First-principles data

- antipolar orthorhombic (Pbca) ZrO2 with Sn on 6.25% of the cation sites, stress-free, one quasi-random Zr30Sn2O64 cell: r2SCAN+rVV10 effective coordination number of Sn 6.9, mean bond length of Sn 2.131 Å, effective coordination number of Zr 6.8, mean bond length of Zr 2.150 Å, effective coordination number of O 3.5, mean bond length of O 2.146 Å
- perovskite modification of SrSnO3, (111) layer biaxially strained by -2%, P21/c space group: r2SCAN+rVV10 (remark: not checked against measurements) effective coordination number of Sn 6, largest displacement of Sn from its ideal site 0.00 Å, largest displacement of O from its ideal site 0.43 Å
- perovskite BaSnO3, (111) film at +2% biaxial strain, space group R-3m: r2SCAN+rVV10 (remark: not checked against measurements; functionals give different space groups) effective coordination number of Sn 6, largest displacement of Sn from its ideal site 0.00 Å, largest displacement of O from its ideal site 0.00 Å
- Sn-substituted anatase TiO2 (1 Sn on Ti sites per 8 formula units), (101) film coherently strained by +2% in plane, Cm space group: r2SCAN+rVV10 (remark: not checked against measurements) effective coordination number of Sn 6, largest displacement of Sn from its ideal site 0.04 Å, largest displacement of O from its ideal site 0.13 Å